HSE06 run on Sc4InAl, (11-20) film, about 7 Å thick, with Ga for the outermost Al finished: calculated electronic band gap = 0.00 eV
HSE06 run on ordered Ga0.25Al0.75Sb in #156, neutral point defect Al_Sb (site 4 of 4), 32-atom cell, chemical potentials of the pure elements (remark: doubtful: it includes the strain energy of another functional's geometry) finished: ΔEf = 2.82 eV
HSE06 run on Rb2NiH4 (100) in #139, 14.6 Å thick film finished: distance between the top and bottom atomic planes of the slab = 13.83 Å, shortest interatomic distance = 1.518 Å
r2SCAN run on KZnSb (11-20) in #194, 4.5 Å thick film finished: ionization potential (IP) = 3.80 eV
LDA run on CdI2-type ZrTe2, point defect Au_Zr, site fraction 1/9 (remark: doubtful: it includes the strain energy of another functional's geometry) finished: substitution energy = 3.94 eV
SOGGA run on PrCu2Sn2 in #129 finished: net magnetization = 0.44 μB per atom
SevenNet-l3i5 (machine-learned potential) run on CoPt3Ni4 in #123 finished: formation energy = -0.06 eV per atom
LDA run on Ti6CuTe2, (10-10)-oriented slab, ≈12-Å-thick layer, indices in the ordered crystal's lattice basis (remark: doubtful: the cells may be in different spin or electronic states, so their differences needn't come from the stated change) finished: DOS near EF (about ±0.2 eV) = 1.431 states/eV per atom